Calculated properties

* ordered CaS0.25Se0.75 (R-3m): PET-MAD-S 1.6 (machine-learned potential) K_0 53 GPa
* Be3MgSeTe3 (R3m): DFT (PBEsol) K_0 56 GPa
* Ge3Pu (Pm-3m): DFT (r2SCAN) (remark: not the ground state; doubtful) K_0 81 GPa
* scandium oxyiodide (Pmmn): rev-vdW-DF2 K_0 36 GPa
* Ga3AlSbAs3 (P3m1): DFT (PBEsol) K_0 64 GPa
* Cu2S2SeSn (Cc): DFT (r2SCAN) K_0 70 GPa
* AlFeMn2Ta2 (Cmcm): PET-OMat-S (machine-learned potential) K_0 184 GPa
* Ni3PtTa8 (I4/m): EAM (force field) K_0 168 GPa
* CrMoNi2Ti4 (P4/mmm): SevenNet-l3i5 (machine-learned potential) K_0 168 GPa
* In4Ir (Im-3m): DFT (PBEsol) K_0 86 GPa
* Nb2W3Sn (Cmmm): PET-OMat-S (machine-learned potential) K_0 208 GPa
* AlPtV6 (Pm-3): DFT (r2SCAN) K_0 207 GPa
* AuCo2Fe2Ga2Ni (P-4m2): DFT (PBEsol) K_0 183 GPa
* Fe7Ga (I4/mmm): PET-OMat-S (machine-learned potential) K_0 130 GPa
* Dy2Pt5Si2 (P4/mmm): PET-OMat-S (machine-learned potential) K_0 156 GPa
* MoNb7 (P4/mmm): SevenNet-0 (machine-learned potential) K_0 192 GPa
* Bi2HfO6Pb (R3), on the lattice of CaBi2HfO6: MACE-MPA-0 (machine-learned potential) K_0 95 GPa
* CdSe (P63/mmc): DFT (r2SCAN) K_0 70 GPa; vs experiment: CdSe (P63mc): bulk modulus 55 GPa
* GeIrTa (P-43m): PET-MAD-S 1.6 (machine-learned potential) K_0 142 GPa
* BaGa5Ir2 (Immm): DFT (r2SCAN) K_0 45 GPa
* rocksalt yttrium monoarsenide: PET-MAD-S 1.6 (machine-learned potential) K_0 75 GPa
* MgSc2Se4 (I-4): DFT (r2SCAN) K_0 25 GPa
* LuScZr6 (P-6m2): PET-OMat-S (machine-learned potential) K_0 78 GPa
* Cr3Cu2S8Sb (R-3m): DFT (r2SCAN) K_0 92 GPa
* Ti3RuRh2 (P4/mmm): PET-OMat-S (machine-learned potential) K_0 186 GPa
* FeRuSnZr (F-43m), on the lattice of ZrRuFeGe: SevenNet-0 (machine-learned potential) K_0 270 GPa
* Pb2MgMoO6 (C2/m): PET-OMat-S (machine-learned potential) K_0 125 GPa
* Cu6NbY2 (P6/mmm): PET-OMat-S (machine-learned potential) K_0 91 GPa
* Ni5PtTaTi (Pmm2): PET-OMat-S (machine-learned potential) K_0 203 GPa
* As4Ga4HgS (R3m): PET-OMat-S (machine-learned potential) K_0 56 GPa
* K2PdSe2 (Cmc21): PET-OMat-S (machine-learned potential) K_0 27 GPa
* Co2Fe3MnPt4 (Pmm2): PET-OMat-S (machine-learned potential) K_0 238 GPa